| Crystal | Symmetry | System | Theory | Substitution energy E_sub [eV] |
|---|---|---|---|---|
| MoW4Ge5Si5 | P1 | Bi substitutional on Ge (next to 2 Ge, 3 Si and 5 W), 1 in 10 | DFT (r2SCAN) | 3.2 |
| B2 NiMn | Pm-3m | Au substituting for Ni, 1 in 16 | MACE-MPA-0 (machine-learned potential) | 0.5 |
| Sn2TiO6 | P4_2/mnm | Cl substitutional on O (site 2 of 2), 1 in 24 | DFT (r2SCAN) | 3.8 |
| InCu | P6_3/mmc | Sn substitutional on In, 1 in 12 | PET-MAD-S 1.6 (machine-learned potential) | 0.2 |